Q: What does DFT-PBE give for SiSn (space group R3m)?
A: The hole mass (harmonic mean over directions) is 0.055 m_e.